Computed values

At the r²SCAN+rVV10 level, Sc on Hf's site in free-standing monolayer 1T-HfS2 shows a stable charge state at midgap Fermi level of -1 e.